Calculated properties

1. LiTl$_{2}$FeCl$_{6}$ [P2$_{1}$/c, no. 14]: r2SCAN+U+rVV10 mass density 4.87 g/cc
2. WC [P6$_{3}$/mmc, no. 194], NSP calculation: r2SCAN mass density 15.72 g/cc, cohesive energy 7.91 eV atom⁻¹, N(E$_{F}$) 0.21 per eV per atom [measured: WC (P-6m2): density = 15.8 g/cm³ (297 K, approximate), cohesive energy = 376 kcal/mol]
3. SrGaGe [P-6m2]: r2SCAN mass density 5.14 g/cc, energy relative to competing phases 21 meV per atom, cohesive energy 3.45 eV atom⁻¹, N(E$_{F}$) 0.34 per eV per atom
4. KCaBiI$_{6}$ [C2, no. 5]: vdW-DF-cx mass density 4.24 g/cc, energy relative to competing phases 34 meV per atom
5. NaBaAlF6 [P42/mmc]: r2SCAN mass density 3.77 g/cc, energy relative to competing phases 45 meV per atom, cohesive energy 5.13 eV atom⁻¹
6. LaAuAl [P$\bar{6}$2m, no. 189]: r2SCAN mass density 8.59 g/cc, energy relative to competing phases 25 meV per atom, cohesive energy 4.44 eV atom⁻¹, N(E$_{F}$) 0.41 per eV per atom
7. Ag3F14 [I4/m]: PBE mass density 3.28 g/cc, energy relative to competing phases 68 meV per atom, cohesive energy 2.06 eV atom⁻¹, N(E$_{F}$) 0.92 per eV per atom
8. barite-type BaMnO$_{4}$: r2SCAN mass density 4.67 g/cc, energy relative to competing phases -19 meV per atom [measured: density = 4.85 g/cm³ (298 K)]
9. majindeite (Mg$_{2}$Mo$_{3}$O$_{8}$): r2SCAN+U mass density 5.41 g/cc
10. Heusler Rh$_{2}$MnSi: PBE mass density 8.96 g/cc, energy relative to competing phases 12 meV per atom, cohesive energy 5.54 eV atom⁻¹, N(E$_{F}$) 0.54 per eV per atom
11. MgNi$_{3}$O$_{4}$ [Pm$\bar{3}$m, no. 221]: r2SCAN mass density 6.06 g/cc, energy relative to competing phases -16 meV per atom, cohesive energy 5.01 eV atom⁻¹
12. FeTiF$_{7}$ [I4$_{1}$22, no. 98]: r2SCAN+U mass density 2.90 g/cc, energy relative to competing phases 43 meV per atom
13. FeRh2BO6 [Pnma]: r2SCAN+U mass density 6.26 g/cc, energy relative to competing phases 37 meV per atom
14. Rb$_{3}$CrS$_{4}$ [P$\bar{4}$2$_{1}$c, no. 114]: r2SCAN mass density 2.90 g/cc, cohesive energy 3.31 eV atom⁻¹
15. Hf$_{3}$Zr$_{5}$Si$_{8}$O$_{32}$ [C222, no. 21]: r2SCAN mass density 5.49 g/cc, energy relative to competing phases 0 meV per atom, cohesive energy 7.09 eV atom⁻¹
16. Mn$_{2}$FeSn$_{3}$ [Cmmm, no. 65]: r2SCAN mass density 7.47 g/cc, energy relative to competing phases 18 meV per atom, cohesive energy 3.50 eV atom⁻¹, N(E$_{F}$) 0.38 per eV per atom